The Zn–Zn complex (Zn_Ga–Zn_Ga) in hexagonal GaN (charge 0, spin 1, about Cs symmetry, nucleus: Ga with 4 N at 1.92 to 1.96 Å, 3.83 Å from the atom with the most spin) was studied in r²SCAN on HSE06 geometries (remark: probably depends on the cell's size; the isotropic part lacks core polarization; in a test radical the isotropic part was over 25% off the all-electron value), where its isotropic hyperfine parameter a(⁶⁹Ga) equals -32.7 MHz and its b(⁶⁹Ga) (axial hf term, A∥ = a + 2b) equals 0.55 MHz.
Within PBEsol on HSE06 geometries, Pt at the Ga position in zinc-blende GaAs (F-43m, no. 216) (charge 0, spin 3/2, about Td symmetry, nucleus: Ga with 4 As at 2.45 Å, 6.94 Å from the atom with the most spin, mean of 12 alike) (remark: the ground state is unsure; the isotropic part lacks core polarization) is found to have an isotropic hyperfine parameter a(⁶⁹Ga) of -2.03 MHz and a b(⁶⁹Ga) (axial hf term, A∥ = a + 2b) of 0.07 MHz.
The Ti–Li complex (Ti_Ga–Li_Ga) in beta-Ga2O3 (C2/m, no. 12) (charge +2, spin 3/2, on the Ga site with 4 O at a mean 1.84 Å and the Ga site with 6 O at a mean 2.00 Å, about Cs symmetry, nucleus: Ga with 6 O at 1.93 to 2.06 Å, 4.4 Å from the atom with the most spin, mean of 2 alike) was studied in hybrid DFT (HSE06) (remark: the ground state is unsure; the isotropic part lacks core polarization), where its isotropic hyperfine parameter a(⁶⁹Ga) equals -18.8 MHz and its b(⁶⁹Ga) (axial hf term, A∥ = a + 2b) equals -0.20 MHz.